cubic zinc-blende AlN with Ge substituted on 6.25% of the cation sites and 2.08% of the cation sites left vacant for charge compensation, stress-free, one quasi-random Al44Ge3N48 cell / GGA-PBEsol (remark: not checked against measurements) / energy relative to the wurtzite phase: 45.9 meV per formula unit
Gd-doped layered hexagonal Al0.75Sc0.25N (4.17% of cation sites, layers held flat), stress-free, one quasi-random Al34Sc12Gd2N48 cell / LDA (remark: not checked against measurements) / energy relative to the wurtzite phase: 94.8 meV per formula unit
B-doped layered hexagonal Al0.67Sc0.33N (2.08% of cation sites, layers held flat), stress-free, one quasi-random Al31Sc16BN48 cell / r²SCAN (remark: not checked against measurements) / energy relative to the wurtzite phase: 100.5 meV per formula unit
zinc blende GaN with Yb on 4.17% of the cation sites, stress-free, one quasi-random Ga46Yb2N48 cell / HSE06 on r2SCAN+rVV10 geometries (remark: not checked against measurements) / energy relative to the wurtzite phase: 24.7 meV per formula unit